Computed values

Ba2ZnS3 (space group Pnma) by strained cells' stresses (r2SCAN+rVV10) => longitudinal modulus, as AMSET was given it 88 GPa
scheelite SrWO4 (space group I41/a) by strained cells' stresses (r2SCAN) => longitudinal modulus, as AMSET was given it 121 GPa
chalcopyrite-type CuPN2 by strained cells' stresses (r2SCAN+rVV10) => longitudinal modulus, as AMSET was given it 372 GPa
AgMg2GaSe4 (space group Pmn2_1), temperature: 900, bands: hse06, carriers: holes, doping: 19 by strained cells' stresses (r2SCAN+rVV10) => longitudinal modulus, as AMSET was given it 77 GPa
Cu2BeGeS4 (space group I-42m) by strained cells' stresses (r2SCAN) => longitudinal modulus, as AMSET was given it 147 GPa
KSn (space group I4_1/acd), temperature: 600, carriers: holes, doping: 19 by r2SCAN => longitudinal modulus, as AMSET was given it 27 GPa
BaCuScS3 (space group Cmcm) by strained cells' stresses (r2SCAN) => longitudinal modulus, as AMSET was given it 117 GPa
(C5H5NBr)(BF4) (space group C2/c) by strained cells' stresses (r2SCAN) => longitudinal modulus, as AMSET was given it 19 GPa